First-principles data

[MS0] YCu2Sn2 (P4/nmm): density of states within about 0.2 eV of the Fermi energy = 0.294 states/eV per atom
[WC] HfFeAl5 (P4/mmm): density of states within about 0.2 eV of the Fermi energy = 0.388 states/eV per atom
[mBEEF] PbGe9 (I-4m2): density of states within about 0.2 eV of the Fermi energy = 0.039 states/eV per atom
[LDA] Hf3Ru4Al (R-3m): density of states within about 0.2 eV of the Fermi energy = 0.406 states/eV per atom
[v2-sregTM] Y3Rh2LiIn3 (P-62m): density of states within about 0.2 eV of the Fermi energy = 0.576 states/eV per atom
[WC] Ru2B3 (P6_3/mmc): density of states within about 0.2 eV of the Fermi energy = 0.188 states/eV per atom
[r²SCAN] TaRuCo2 (I4/mmm), ε_biax = +1.6% in the (001) plane: density of states within about 0.2 eV of the Fermi energy = 0.763 states/eV per atom, average electron speed at the Fermi level = 3.102 10⁵ m/s, energy relative to the unstrained structure = 9.038 meV per atom, average in-plane stress (tensile positive) = 7.082 GPa
[r²SCAN] W4Ru3Al (Pmmm): density of states within about 0.2 eV of the Fermi energy = 1.073 states/eV per atom
[rVV10+SOC] BaRuAs (P4/nmm): density of states within about 0.2 eV of the Fermi energy = 0.754 states/eV per atom
[vdW-DF2] TiTe3 (P4/mmm), ε_biax = -2% in the (110) plane: density of states within about 0.2 eV of the Fermi energy = 0.747 states/eV per atom, average electron speed at the Fermi level = 5.223 10⁵ m/s, spin polarization P close to the Fermi level = 58.60 %, maximum spin magnetic moment on a single atom = 1.981 Bohr magnetons
[r²SCAN] Mo3NbCN3 (Amm2), in the unit cell of Zr3NbCN3: density of states within about 0.2 eV of the Fermi energy = 0.720 states/eV per atom
[HSE06] Ti2Se3 (R-3m), uniaxial strain ∥ [11-20]: +2%, transverse dimensions constant: density of states within about 0.2 eV of the Fermi energy = 0.395 states/eV per atom
[r²SCAN] Hf3Nb2C3N2 (I4/mmm): density of states within about 0.2 eV of the Fermi energy = 0.318 states/eV per atom, G_VRH = 190.1 GPa, Young's modulus (Voigt–Reuss–Hill average) = 464.0 GPa, elastic stiffness coefficient c11 = 538.3 GPa, elastic stiffness coefficient c12 = 193.6 GPa, elastic stiffness coefficient c13 = 118.7 GPa
[HSE06] PbZn4SSe4 (R3m): density of states within about 0.2 eV of the Fermi energy = 0.045 states/eV per atom
[BEEF-vdW] RhNiAgIn3 (Amm2), ε_biax = +2% in the (001) plane: density of states within about 0.2 eV of the Fermi energy = 0.488 states/eV per atom, average in-plane stress (tensile positive) = 2.512 GPa
[WC] Sr2RuAlO6 (Fm-3m) (remark: not the ground state): density of states within about 0.2 eV of the Fermi energy = 0.319 states/eV per atom, spin polarization P close to the Fermi level = 12.07 %, maximum spin magnetic moment on a single atom = 1.480 Bohr magnetons